DFT results

formula & space group & system & theory & remark & electronic density of states near the Fermi level (within about 0.2 eV) [states/eV per atom] \\
\hline
CdLa3O & Pm-3m & uniaxial strain ε = +1% along [110] & HSE12s & doubtful & 0.572 \\